First-principles data

[derived from VASP (r2SCAN) and from the RPA on formation and cohesion (on r2SCAN's orbitals)] trigonal Cu8 Mg3 Zr1 in No. 156: absolute difference between the RPA and DFT formation energies = 0.00 eV atom⁻¹
[derived from ABINIT (r2SCAN) and from the RPA on formation and cohesion (on r2SCAN's orbitals)] hexagonal N1 S1 Sc2 in No. 194: absolute difference between the RPA and DFT formation energies = 0.07 eV atom⁻¹
[derived from our DFT code (r2SCAN) and from the RPA on formation and cohesion (on r2SCAN's orbitals)] orthorhombic Hf4 O1 in No. 64: absolute difference between the RPA and DFT formation energies = 0.037 eV atom⁻¹
[derived from ABINIT (r2SCAN) and from the RPA on formation and cohesion (on r2SCAN's orbitals)] YPd2Al in P63/mmc: absolute difference between the RPA and DFT formation energies = 0.031 eV atom⁻¹
[derived from our DFT code (r2SCAN) and from the RPA on formation and cohesion (on r2SCAN's orbitals)] orthorhombic Ca1 Ir3 Si2 in No. 74: absolute difference between the RPA and DFT formation energies = 0.12 eV atom⁻¹
[derived from ABINIT (r2SCAN) and from the RPA on formation and cohesion (on r2SCAN's orbitals)] rhombohedral S2 Sc1 Y1 in No. 166: absolute difference between the RPA and DFT formation energies = 0.039 eV atom⁻¹
[derived from VASP (r2SCAN) and from the RPA on formation and cohesion (on r2SCAN's orbitals)] trigonal Ag1 Al1 Zn1 in No. 156: absolute difference between the RPA and DFT formation energies = 0.018 eV atom⁻¹
[derived from our DFT code (r2SCAN) and from the RPA on formation and cohesion (on r2SCAN's orbitals)] V5Si3N in P63/mcm: absolute difference between the RPA and DFT formation energies = 0.092 eV atom⁻¹
[derived from our DFT code (r2SCAN) and from the RPA on formation and cohesion (on r2SCAN's orbitals)] CaO (calcia): absolute difference between the RPA and DFT formation energies = 0.021 eV atom⁻¹
[derived from our DFT code (r2SCAN) and from the RPA on formation and cohesion (on r2SCAN's orbitals)] orthorhombic La1 Mg2 Pd1 in No. 63: absolute difference between the RPA and DFT formation energies = 0.02 eV atom⁻¹
[derived from our DFT code (r2SCAN) and from the RPA on formation and cohesion (on r2SCAN's orbitals)] orthorhombic perovskite bismuth indate in No. 33: absolute difference between the RPA and DFT formation energies = 0.021 eV atom⁻¹
[derived from our DFT code (r2SCAN) and from the RPA on formation and cohesion (on r2SCAN's orbitals)] tetragonal Hf2 Zn1 in No. 139: absolute difference between the RPA and DFT formation energies = 0.052 eV atom⁻¹
[derived from our DFT code (r2SCAN) and from the RPA on formation and cohesion (on r2SCAN's orbitals)] rhombohedral C3 Hf4 in No. 166: absolute difference between the RPA and DFT formation energies = 0.031 eV atom⁻¹
[derived from our DFT code (r2SCAN) and from the RPA on formation and cohesion (on r2SCAN's orbitals)] α-moly disilicide in No. 139: absolute difference between the RPA and DFT formation energies = 0.031 eV atom⁻¹
[derived from our DFT code (r2SCAN) and from the RPA on formation and cohesion (on r2SCAN's orbitals)] rhombohedral Au1 Pd1 in No. 166: absolute difference between the RPA and DFT formation energies = 0.004 eV atom⁻¹
[derived from our DFT code (r2SCAN) and from the RPA on formation and cohesion (on r2SCAN's orbitals)] orthorhombic Hf1 N4 Zr2 in No. 63: absolute difference between the RPA and DFT formation energies = 0.142 eV atom⁻¹